Simulation summary

* WMoSe3Te (Pmc21), sheet, 1 layer: optB88-vdW (remark: doubtful) electron affinity 4.06 eV
* ordered Zr$_{0.75}$Hf$_{0.25}$Se$_{2}$, 2D sheet: DFT (r2SCAN) (remark: doubtful) electron affinity 4.94 eV
* SnGeC2, sheet: DFT (PBEsol) electron affinity 3.04 eV
* GaAl4As5 (Imm2), (100) surface, 4.0 Å film: DFT (PBEsol) electron affinity 3.75 eV
* GaTeCl (Pnnm), 2D sheet, 2 layers thick: HSE06+D3(BJ)-ATM electron affinity 3.95 eV
* ordered In$_{0.2}$Ga$_{0.4}$Al$_{0.4}$P (R3m), (11$\bar{2}$0) surface, 3.9 Å thick film: vdW-DF2 electron affinity 3.68 eV
* sodium barium phosphide (NaBaP) (P$\bar{6}$2m), (10$\bar{1}$0) surface, 20.4 Å thick film: PW91 electron affinity 0.87 eV
* gold aluminum selenide (AuAlSe$_{2}$) (Pmn2$_{1}$), 2D sheet, 2 layers thick: PBE+D3(BJ) electron affinity 4.26 eV
* alpha-cristobalite silicon dioxide, (001) surface, 8.8 Å thick film: DFT (PBEsol) electron affinity 4.41 eV; vs lab value: SiO2 (amorphous): electron affinity 0.9 eV (298 K)
* MoTe$_{2}$ (molybdenum ditelluride), neutral Mo antisite on the Te site in a sheet, 36 atoms per supercell: DFT (PBEsol) (remark: doubtful) electron affinity 4.11 eV
* BiSbTe$_{3}$ (P2$_{1}$/m), 2D sheet, 1L: HSE06@PBE electron affinity 4.03 eV
* ordered Sn$_{0.5}$Ge$_{0.5}$ (Imm2), (010) surface, slab thickness 7.2 Å, H-passivated: DFT (PBEsol) electron affinity 4.48 eV
* Cd2AsCl (P3m1), (11-20) surface, 8.8 Å film: DFT (PBEsol) electron affinity 4.50 eV
* GeSe2 (I-42d), (110) surface, 12.9 Å film: DFT (PBE) electron affinity 4.67 eV
* Ti$_{2}$N$_{2}$O (Cmc2$_{1}$), (010) surface, 12.1 Å thick film: PBEsol+U electron affinity 2.10 eV
* Sb4S3Te3 (C2/m), (010) surface, 8.2 Å film: HSE06+D3(BJ) electron affinity 3.72 eV